Au<sub>3</sub>BaGe [C2/m], Sb substitutional on Ge (Sb<sub>Ge</sub>), sublattice concentration 1/6 / SG4 / near-Fermi-level density of states (DOS, window half-width ≈ 0.4 eV): 0.392 states/eV per atom
Ba<sub>2</sub>GeTe<sub>5</sub> [Cm] / HSE / near-Fermi-level density of states (DOS, window half-width ≈ 0.4 eV): 0.088 states/eV per atom
CaNiSi<sub>3</sub>Sr [P-62m] / SOGGA / near-Fermi-level density of states (DOS, window half-width ≈ 0.4 eV): 0.353 states/eV per atom
CaIn<sub>3</sub>Pd<sub>4</sub>Sr<sub>2</sub> [P-4m2], neutral Pd vacancy (V<sub>Pd</sub>) (site 2 of 3), cell size N<sub>atoms</sub> = 30 / GGA-PBEsol (remark: doubtful: it relaxed to a cell whose proportions differ from the given one's by over 8%) / near-Fermi-level density of states (DOS, window half-width ≈ 0.4 eV): 0.549 states/eV per atom
CaLi<sub>5</sub>SnZn<sub>5</sub> [Cm] / r²SCAN / near-Fermi-level density of states (DOS, window half-width ≈ 0.4 eV): 0.339 states/eV per atom / Hill shear modulus: 16.13 GPa / E<sub>VRH</sub>: 41.75 GPa / max. Γ phonon freq. (computed cell): 388.9 cm^-1 / Voigt-Reuss-Hill Poisson ratio ν<sub>VRH</sub>: 0.294 / aggregate compressional wave velocity V<sub>P</sub>: 3.669 km s⁻¹
CuPbSe<sub>3</sub>Yb [Cmcm], neutral Pb-on-Yb antisite (Pb<sub>Yb</sub>), cell size N<sub>atoms</sub> = 36 / GGA-PBEsol / near-Fermi-level density of states (DOS, window half-width ≈ 0.4 eV): 1.871 states/eV per atom
As<sub>5</sub>Sc<sub>6</sub>Se [C2/m] / DFT-LDA / near-Fermi-level density of states (DOS, window half-width ≈ 0.4 eV): 0.222 states/eV per atom
GaGeMn [P4/nmm], Pb substitutional on Ge (Pb<sub>Ge</sub>), sublattice concentration 1/8 / r²SCAN / near-Fermi-level density of states (DOS, window half-width ≈ 0.4 eV): 0.448 states/eV per atom / near-E<sub>F</sub> spin polarization: -24.74 % / total magnetic moment per cell: 25.91 μ_B / largest local magnetic moment (spin contribution): 3.374 μ_B
Nb2CN [P-6m2], neutral Nb vacancy (next to 6 N), 32-atom cell / PBEsol+D3(BJ)-ATM / near-Fermi-level density of states (DOS, window half-width ≈ 0.4 eV): 0.397 states/eV per atom
BiInSn [F-43m] / HSE (remark: doubtful) / near-Fermi-level density of states (DOS, window half-width ≈ 0.4 eV): 0.212 states/eV per atom
AuNiBi2 [P-3m1], neutral Bi vacancy, 36-atom cell / GGA-PBEsol (remark: doubtful) / near-Fermi-level density of states (DOS, window half-width ≈ 0.4 eV): 0.517 states/eV per atom
CuSiY [P6<sub>3</sub>/mmc], La substitutional on Y (La<sub>Y</sub>), sublattice concentration 1/8 / r²SCAN+SOC / near-Fermi-level density of states (DOS, window half-width ≈ 0.4 eV): 0.428 states/eV per atom
IrMoRuW [Pmmm], neutral Ru-on-Mo antisite (Ru<sub>Mo</sub>), cell size N<sub>atoms</sub> = 32 / r²SCAN / near-Fermi-level density of states (DOS, window half-width ≈ 0.4 eV): 0.724 states/eV per atom
FeNi<sub>5</sub>PdPt [P4/mmm], Co substitutional on Ni (Co<sub>Ni</sub>) (next to 4 Fe and 8 Ni), sublattice concentration 1/20 / r²SCAN / near-Fermi-level density of states (DOS, window half-width ≈ 0.4 eV): 0.902 states/eV per atom / near-E<sub>F</sub> spin polarization: -60.33 % / total magnetic moment per cell: 30.3 μ_B / largest local magnetic moment (spin contribution): 3.186 μ_B
N<sub>6</sub>TaTi<sub>2</sub>Zr<sub>3</sub> [C2/m], P substitutional on N (P<sub>N</sub>) (site 2 of 2), sublattice concentration 1/18 / r²SCAN / near-Fermi-level density of states (DOS, window half-width ≈ 0.4 eV): 0.393 states/eV per atom
Cu<sub>5</sub>Pt<sub>7</sub> [Pmm2], Co substitutional on Pt (Co<sub>Pt</sub>) (site 5 of 5), with 4.76% cobalt / GGA-PBEsol / near-Fermi-level density of states (DOS, window half-width ≈ 0.4 eV): 0.785 states/eV per atom / near-E<sub>F</sub> spin polarization: -10.06 % / largest local magnetic moment (spin contribution): 1.871 μ_B